{"formula": "gas-phase reaction LaCl3(OMe2) → LaCl3 + Me2O", "xc": "a collision-limit estimate on r2SCAN-D4//PBE0-D3(BJ)", "remark": "not checked against measurements", "maximum possible log10 k∞ at 200 °C, k∞ in s⁻¹": 5.9, "maximum possible log10 k∞ at 300 °C, k∞ in s⁻¹": 8.0, "maximum possible log10 k∞ at 400 °C, k∞ in s⁻¹": 9.5}
{"formula": "gas-phase reaction ScCp2(OMe) → ScCp2 + OMe", "xc": "a collision-limit estimate on ωB97M-V//PBE0-D3(BJ)", "remark": "not checked against measurements; unsure, as CCSD(T) disagrees", "maximum possible log10 k∞ at 200 °C, k∞ in s⁻¹": -28.1, "maximum possible log10 k∞ at 300 °C, k∞ in s⁻¹": -19.9, "maximum possible log10 k∞ at 400 °C, k∞ in s⁻¹": -14.1}
{"formula": "gas-phase reaction Fe(CO)4(NMe3) → Fe(CO)3(NMe3) + CO", "xc": "a collision-limit estimate on r2SCAN-D4//PBE0-D3(BJ)", "remark": "not checked against measurements; a ground state's spin is unsure", "maximum possible log10 k∞ at 200 °C, k∞ in s⁻¹": 3.9, "maximum possible log10 k∞ at 300 °C, k∞ in s⁻¹": 6.7, "maximum possible log10 k∞ at 400 °C, k∞ in s⁻¹": 8.6}
{"formula": "the gas-phase reaction [AlH2Cl]2 → 2 AlH2Cl", "xc": "a collision-limit estimate on CCSD(T)//PBE0-D3(BJ)", "remark": "not checked against measurements", "maximum possible log10 k∞ at 200 °C, k∞ in s⁻¹": 3.6, "maximum possible log10 k∞ at 300 °C, k∞ in s⁻¹": 6.0, "maximum possible log10 k∞ at 400 °C, k∞ in s⁻¹": 7.6}